First-principles data

| formula | system | method | remark | segregation energy from an interstitial site in bulk Cu (negative if bound) (most stable site) [eV] |
|---|---|---|---|---|
| fcc Cu Σ13 (320)[001] symmetric tilt grain boundary containing B | one solute atom per 0.69 nm² | r²SCAN | this method missed its lab check | -1.58 |